{"compound": "hydrogen interstitial (H_i) in amorphous SnO2", "system": "Fermi level at the conduction band edge, relative to ½H2", "method": "HSE", "remark": "a learned potential made the glass; not checked against measurements", "standard deviation over samples of the formation energy at the most stable site, charge +1 [eV]": 0.12, "standard deviation among samples of the energy of formation at the energetically most favourable site for charge -1, considering only hydridic H at charge -1 [eV]": 0.23}
{"compound": "an O vacancy in amorphous In-Zn oxide (In:Zn = 1:3)", "system": "Fermi level at the conduction band minimum, against ½O2", "method": "HISS", "remark": "a learned potential made the glass; not checked against measurements", "standard deviation over samples of the formation energy at the most stable site, charge +2 [eV]": 0.37}